* the gas-phase dissociative electron attachment e⁻ + BuPO3H2 → nBu + PO(OH)2⁻, parent molecule: butylphosphonic acid: B2GP-PLYP-D3(BJ)//ωB97X-D3(BJ) (remark: not checked against measurements) thermochemical threshold at 0 K 1.52 eV
* gas-phase dissociative ionization e⁻ + GaMe3(AsH3) → GaMe3⁺ + AsH3 + 2 e⁻: ωB97M-V//ωB97X-D3(BJ) (remark: not checked against measurements) thermochemical threshold at 0 K 8.78 eV
* gas-phase DEA reaction SiClBr + e⁻ → SiCl + Br⁻: PBE0-D3(BJ)//ωB97X-D3(BJ) (remark: not checked against measurements) thermochemical threshold at 0 K 0.47 eV
* gas-phase DEA reaction AsO2(OH) + e⁻ → AsO(OH) + O⁻: ωB97M-V//ωB97X-D3(BJ) (remark: not checked against measurements) thermochemical threshold at 0 K 1.24 eV
* breakup of a free Rh(SiH3) molecule into atomic rhodium and SiH3⁻ on electron capture: ωB97M-V//ωB97X-D3(BJ) (remark: not checked against measurements; a ground state's spin is unsure; an atom's spin-orbit lowering may be too small) thermochemical threshold at 0 K 1.47 eV
* the gas-phase dissociative ionization e⁻ + ZnMe2(NMe3) → ZnMe2 + NMe3⁺ + 2 e⁻: B2GP-PLYP-D3(BJ)//ωB97X-D3(BJ) (remark: not checked against measurements) thermochemical threshold at 0 K 8.12 eV
* the gas-phase dissociative ionization e⁻ + AlF(NH2) → Al(NH2)⁺ + F + 2 e⁻: r²SCAN-D4//ωB97X-D3(BJ) (remark: not checked against measurements) thermochemical threshold at 0 K 13.38 eV
* reaction AlF(OH)2(g) + e⁻ → AlF(OH)⁺(g) + OH⁻(g) + e⁻: PBE0-D3(BJ)//ωB97X-D3(BJ) (remark: not checked against measurements) thermochemical threshold at 0 K 11.72 eV
* the gas-phase dissociative ionization e⁻ + RhH(CO) → Rh(CO) + H⁺ + 2 e⁻: ωB97M-V//ωB97X-D3(BJ) (remark: not checked against measurements; unsure, as CCSD(T) disagrees) thermochemical threshold at 0 K 16.09 eV
* the gas-phase dissociative ionization e⁻ + TiMe4 → TiMe3⁺ + CH3 + 2 e⁻: ωB97M-V//ωB97X-D3(BJ) (remark: not checked against measurements) thermochemical threshold at 0 K 9.59 eV
* dissociative electron capture by gaseous GeH2(CF3) to form the GeH2⁻ anion and neutral CF3: ωB97M-V//ωB97X-D3(BJ) (remark: not checked against measurements) thermochemical threshold at 0 K 1.06 eV
* Cl-loss channel forming RhClBr⁻ in DEA to gaseous RhCl2Br: B2GP-PLYP-D3(BJ)//ωB97X-D3(BJ) (remark: not checked against measurements; a ground state's spin is unsure) thermochemical threshold at 0 K -1.15 eV